Calculated properties

C15 V2Zr, constrained to the ZrMo2 lattice by r2SCAN => density of states within about 0.2 eV of the Fermi level 2.724 states/eV per atom